## ordered Ba0.25Sr0.75Al2 [P3m1, trigonal]
r2SCAN meta-GGA results
free-carrier plasma energy without interband screening: 4.16 eV
smallest eigenvalue of the unscreened plasma frequency tensor: 3.61 eV
lowest plasmon energy: 11.91 eV
quasi-static Q_LSPR (−ε_1/ε_2) at 633 nm: 0.36
solar absorptance of an opaque sample: 35 %
daylight transmittance of a 10 nm film: 27 %

## GaZnAgPd [F-43m, cubic]
r2SCAN meta-GGA results
free-carrier plasma energy without interband screening: 8.50 eV
lowest plasmon energy: 12.11 eV
quasi-static Q_LSPR (−ε_1/ε_2) at 633 nm: 2.1
solar absorptance of an opaque sample: 24 %
daylight transmittance of a 10 nm film: 52 %
avg. Im ε_inter for λ from 800 to 2500 nm: 4.6

## Nb4GaAl [P4/mcc]
r2SCAN meta-GGA results
free-carrier plasma energy without interband screening: 3.70 eV
smallest eigenvalue of the unscreened plasma frequency tensor: 3.38 eV
lowest plasmon energy: 19.13 eV
solar absorptance of an opaque sample: 41 %
daylight transmittance of a 10 nm film: 17 %
hyperbolic bandwidth: 0.00 eV

## RuNi4W [F-43m, cubic]
r2SCAN meta-GGA results
free-carrier plasma energy without interband screening: 3.04 eV
lowest plasmon energy: 9.51 eV
quasi-static Q_LSPR (−ε_1/ε_2) at 633 nm: 0.21
solar absorptance of an opaque sample: 32 %
daylight transmittance of a 10 nm film: 12 %
avg. Im ε_inter for λ from 800 to 2500 nm: 74

## AuNiNb2 [P4/mmm, tetragonal]
r2SCAN meta-GGA results
free-carrier plasma energy without interband screening: 5.91 eV
smallest eigenvalue of the unscreened plasma frequency tensor: 4.92 eV
lowest plasmon energy: 14.28 eV
quasi-static Q_LSPR (−ε_1/ε_2) at 633 nm: 0.53
solar absorptance of an opaque sample: 34 %
daylight transmittance of a 10 nm film: 24 %

## Y5Al2As [I4/mcm]
r2SCAN meta-GGA results
free-carrier plasma energy without interband screening: 1.96 eV
smallest eigenvalue of the unscreened plasma frequency tensor: 1.84 eV
lowest plasmon energy: 13.83 eV
quasi-static Q_LSPR (−ε_1/ε_2) at 633 nm: 0.19
solar absorptance of an opaque sample: 48 %
daylight transmittance of a 10 nm film: 34 %

## C14 TiZn2 [P63/mmc]
r2SCAN meta-GGA results
free-carrier plasma energy without interband screening: 3.56 eV
smallest eigenvalue of the unscreened plasma frequency tensor: 3.33 eV
lowest plasmon energy: 14.53 eV
quasi-static Q_LSPR (−ε_1/ε_2) at 633 nm: 0.18
solar absorptance of an opaque sample: 42 %
daylight transmittance of a 10 nm film: 26 %

## Fe3WSc2 [P63/mmc, hexagonal]
r2SCAN meta-GGA results
free-carrier plasma energy without interband screening: 2.58 eV
smallest eigenvalue of the unscreened plasma frequency tensor: 2.07 eV
lowest plasmon energy: 10.28 eV
quasi-static Q_LSPR (−ε_1/ε_2) at 633 nm: 0.17
solar absorptance of an opaque sample: 40 %
daylight transmittance of a 10 nm film: 24 %